Simulation summary

With DFT (r2SCAN), we obtain for the (10-10) surface of Li3N (space group P6/mmm) (18.8 Å film) (remark: doubtful: the cell may not be fully relaxed) an electron affinity of 1.59 eV.
With DFT (PBE), we obtain for the (001) face of rocksalt magnesium monosulfide (7.8 Å thick film) an electron affinity of 2.82 eV.
Calculations on the (010) face of scandium aluminum nitride Sc₃AlN₄ (space group C2/m, #12) (4.7 Å thick film) with DFT (r2SCAN) yield an electron affinity of 2.98 eV.
With HSE06@PBE, we obtain for the (110) surface of 3C-SiC (space group F-43m) (10.8 Å film, hydrogen-capped) an electron affinity of 2.90 eV.
With DFT-LDA, we obtain for the (010) face of tin hafnium sulfide SnHfS₃ (space group Pnma, #62) (7.4 Å thick film) an electron affinity of 4.63 eV.
With DFT-LDA, we obtain for the (11-20) surface of SnSi5 (space group P3m1) (4.0 Å film, hydrogen-capped) an electron affinity of 3.17 eV.
Calculations on a 2D sheet of zirconium chloronitride (space group R3̄m, #166) (1L) with vdW-DF-cx yield an electron affinity of 4.88 eV.
Calculations on the (001) face of CdSb-type zinc monoarsenide (11.5 Å thick film) with rev-vdW-DF2 yield an electron affinity of 4.34 eV.
With DFT (PBE), we obtain for the (001) face of reidite (zirconium(IV) silicate) (8.0 Å thick film) an electron affinity of 3.32 eV.
With hybrid DFT (HSE06), we obtain for the (11-20) surface of InAlSb2 (space group R3m) (6.7 Å film) an electron affinity of 4.57 eV.
Calculations on the (010) face of Bi₃SbSe₃Te₃ (space group Cm, #8) (4.2 Å thick film) with SCAN yield an electron affinity of 3.58 eV.
Calculations on the (112̄0) face of AsIn₃NP (space group P3m1, #156) (6.0 Å thick film) with DFT (PBE) yield an electron affinity of 4.49 eV.
With DFT (r2SCAN), we obtain for the (110) face of aluminium antimonide (space group F4̄3m, #216) (10.9 Å thick film) an electron affinity of 4.26 eV. In experiments on it, the electron affinity is 3.65 eV (single crystal, (110) face, photoelectric threshold minus gap).
Calculations on the (100) face of scrutinyite-type tin(IV) oxide (9.5 Å thick film) with DFT (PBE) yield an electron affinity of 6.60 eV. In the lab, SnO2 (P42/mnm) shows an electron affinity of 4.9 eV.
With PBEsol+D3, we obtain for the (110) surface of zinc-blende BP (space group F-43m) (9.6 Å film) an electron affinity of 5.18 eV.
With HSE06@PBE, we obtain for a 2D sheet of BiGe₂Sb₃Te₈ (space group Pm, #6) (1L) (remark: doubtful) an electron affinity of 4.63 eV.
With DFT (PBEsol), we obtain for a sheet of MnBi2Te4 an electron affinity of 4.16 eV.
With DFT (PBEsol), we obtain for the (110) face of rocksalt lead monotelluride (space group Fm3̄m, #225) (4.6 Å thick film) an electron affinity of 3.66 eV. Experiment gives PbTe (cubic, Fm-3m) an electron affinity of 4.6 eV (298 K).
With r2SCAN+D3(BJ), we obtain for a (110) slab of aluminium arsenide (film thickness ~14 Å) an electron affinity of 4.49 eV.
Calculations on the (100) face of AlAs₃Ga₄P₂ (space group I4̄m2, #119) (7.9 Å thick film) with DFT-LDA yield an electron affinity of 4.26 eV.
Calculations on the (110) surface of HfZrO4 (space group I41/a) (7.2 Å film) with DFT (PBE) yield an electron affinity of 2.29 eV.
Calculations on the (112̄0) face of magnesium zinc oxide MgZnO₂ (space group P6̄m2, #187) (7.0 Å thick film) with DFT (r2SCAN) yield an electron affinity of 3.12 eV.
Calculations on the (112̄0) face of indium gallium aluminum phosphide In₂Ga₂AlP₅ (space group R3m, #160) (4.0 Å thick film) with DFT (r2SCAN) yield an electron affinity of 3.62 eV.
Calculations on the (010) face of GeN₄Si₂ (space group P2₁/m, #11) (7.4 Å thick film) with DFT (PBEsol) yield an electron affinity of 4.80 eV.
With DFT (PBEsol), we obtain for the (001) face of aluminum orthotantalate (space group P2/c, #13) (4.9 Å thick film) an electron affinity of 4.12 eV.
With vdW-DF-C09, we obtain for a 2D sheet of dibismuth tritelluride (space group R3̄m, #166) (3 monolayers) an electron affinity of 4.45 eV. In the lab, Bi2Te3 (R-3m) shows an electron affinity of 5.2 eV.
With DFT-LDA, we obtain for a 2D sheet of MoS₂Se₂W (space group Cm, #8) (2 monolayers) (remark: doubtful) an electron affinity of 4.36 eV.
With PBEsol+D3(BJ), we obtain for the (11-20) surface of RbAsF6 (space group R-3) (3.8 Å film) an electron affinity of 3.33 eV.
With rev-vdW-DF2, we obtain for the (112̄0) face of CGeSi₂ (space group P3m1, #156) (3.5 Å thick film) an electron affinity of 4.58 eV.
With DFT (PBE), we obtain for the (100) surface of ZnSnO3 (space group C2/m) (19.0 Å film) an electron affinity of 5.55 eV.
Calculations on a 2D sheet of Al₂SSe with PBE+D3(BJ) (remark: doubtful) yield an electron affinity of 3.94 eV.
Calculations on the (010) face of indium gallium antimonide In₃GaSb₄ (space group Cm, #8) (11.6 Å thick film) with DFT (r2SCAN) yield an electron affinity of 4.02 eV.